Simulation summary

hexagonal cobalt gold gallium antimonide (Co2Au2GaSb) [P-6m2, No. 187] was studied in SevenNet-l3i5 (machine-learned potential), where its lowest zone-centre optic mode frequency (negative when imaginary) equals -77.21 cm^-1. CoNi2In [P4/mmm] was studied in PET-OMat-S (machine-learned potential), where its lowest zone-centre optic mode frequency (negative when imaginary) equals 137.3 cm^-1.